Q: What does DFT (PBE) give for monoclinic CdSSe$_3$Te$_2$Zn$_5$ (#8) (remark: doubtful: it includes the strain energy of another functional's geometry)?
A: The mixing energy relative to CdZn$_5$S$_3$Se$_3$ and CdZn$_5$Te$_3$Se$_3$ in the Cm structure is 7.340 meV/atom.